MPB, on r2SCAN with the gap of HSE06 predicts that Al2Mo3O12 (space group R-3c) has a short-wavelength limit of anomalous group-velocity dispersion in a waveguide of 748 nm.
MPB, on r2SCAN with the gap of HSE06 gives pseudobrookite-type dialuminium titanium pentaoxide a short-wavelength limit of anomalous group-velocity dispersion in a waveguide of 646 nm.
MPB, on r2SCAN with the gap of HSE06 gives GaGeO3 (space group P-31m) (gap: HSE06) a short-wavelength limit of anomalous group-velocity dispersion in a waveguide of 760 nm.
MPB, on r2SCAN with the gap of HSE06 gives Sr3Al2O6 (tristrontium aluminate) (space group I4/mmm) a short-wavelength limit of anomalous group-velocity dispersion in a waveguide of 619 nm.
MPB, on r2SCAN with the gap of HSE06 predicts that PbTiO4 (space group I4_1md) has a short-wavelength limit of anomalous group-velocity dispersion in a waveguide of 699 nm.
MPB, on r2SCAN with the gap of HSE06 gives wolframite-type magnesium wolframate a short-wavelength limit of anomalous group-velocity dispersion in a waveguide of 612 nm.
MPB, on r2SCAN with the gap of HSE06 predicts that cubic double perovskite lead scandium tantalum oxide has a short-wavelength limit of anomalous group-velocity dispersion in a waveguide of 625 nm.
MPB, on r2SCAN+rVV10 with the gap of HSE06 gives RbCdGeAs2 (space group P-1) (remark: the shortest wavelength that was tried) a short-wavelength limit of anomalous group-velocity dispersion in a waveguide of 1023 nm.